HfNb2TiO8 [C2], neutral Nb vacancy, 36-atom cell by vdW-DF-C09 (remark: doubtful) -> total spin moment per cell 0.010 μB
alpha-Li2O, substitutional Hg impurity at the Li site, 1 in 32 by vdW-DF2 -> total spin moment per cell 0.998 μB, maximum atom-resolved spin moment 0.213 μB